{"compound": "Sc3ZrPt12", "space_group": "P4/mmm, No. 123", "method": "r2SCAN meta-GGA", "unscreened plasma energy of free electrons [eV]": 3.97, "least unscreened plasma energy over polarisations [eV]": 3.51, "lowest plasmon [eV]": 12.33, "sunlight absorbed by an opaque piece [%]": 44, "daylight through a 10 nm film [%]": 11, "width of hyperbolic range [eV]": 0.00}
{"compound": "Na2Pd(OH)6", "space_group": "P-3, No. 147", "method": "HSE06 hybrid DFT", "computed least direct gap [eV]": 3.95, "computed band gap with spin-orbit coupling [eV]": 3.92}
{"compound": "La2In3Sn3", "space_group": "Pmmm, No. 47", "method": "r2SCAN meta-GGA", "shear modulus [GPa]": 26.9, "Young's modulus [GPa]": 69.8, "Poisson ratio": 0.30, "density [g/cm³]": 7.42, "hydrostatic bulk modulus [GPa]": 57.3, "universal anisotropy index": 0.22}
{"compound": "SrNiS2", "space_group": "P4/nmm, No. 129", "method": "r2SCAN meta-GGA", "nearest neighbours (Ni–S) [Å]": 2.28, "nearest neighbours (Sr–S) [Å]": 2.98}
{"compound": "HfRhSn", "space_group": "P-62c, No. 190", "method": "r2SCAN meta-GGA", "electrons per atom (filled shells, Hf 5d)": 2.9, "band centre from the Fermi level (filled shells, Hf 5d) [eV]": -2.70, "electrons per atom (filled shells, Rh 4d)": 8.4, "band centre from the Fermi level (filled shells, Rh 4d) [eV]": -3.03, "electrons per atom (filled shells, Sn 5s)": 1.3, "band centre from the Fermi level (filled shells, Sn 5s) [eV]": -8.50}
{"compound": "Mn3Au7", "space_group": "C2/m, No. 12", "method": "r2SCAN meta-GGA", "sizes of spin moments (with spin-orbit coupling, Mn) [μB]": 4.29}
{"compound": "Rb2PuF6", "space_group": "P-3m1", "method": "r2SCAN+U", "volume [Å³/atom]": 18.4}
{"compound": "Ba3Pd2Zn4", "space_group": "C2/m, No. 12", "method": "r2SCAN meta-GGA", "resistivity times mean free path along worst axis [×10⁻¹⁶ Ω m²]": 34.6}
{"compound": "Hf2Fe5B4", "space_group": "Fmmm, No. 69", "method": "r2SCAN meta-GGA", "states at the Fermi level per eV per atom of its element (Hf 5d)": 0.45, "states at the Fermi level per eV per atom of its element (Fe 3d)": 0.73, "states at the Fermi level per eV per atom of its element (B 2p)": 0.12}
{"compound": "AgMnOS", "space_group": "P4/nmm, No. 129", "method": "r2SCAN meta-GGA", "volume [Å³/atom]": 16.2}
{"compound": "PrPdSb", "space_group": "P6_3/mmc, No. 194", "method": "r2SCAN meta-GGA", "shear modulus [GPa]": 35.5, "Young's modulus [GPa]": 93.9, "Poisson ratio": 0.32, "density [g/cm³]": 8.22, "hydrostatic bulk modulus [GPa]": 83.9, "universal anisotropy index": 0.24}
{"compound": "VAlGe", "space_group": "P4/nmm, No. 129", "method": "r2SCAN meta-GGA", "quadrupole coupling size (Al) [MHz]": 8.93, "highest NQR line (Al) [MHz]": 2.68, "field gradient Vzz (Ge) [×10²¹ V/m²]": -7.00, "field gradient's asymmetry (Ge)": 0.00, "quadrupole coupling size (Ge) [MHz]": 33.2, "highest NQR line (Ge) [MHz]": 5.53}